Ag2ScAlSTe3 [P1]
functional: HSE06
computed bandgap energy: 2.15 eV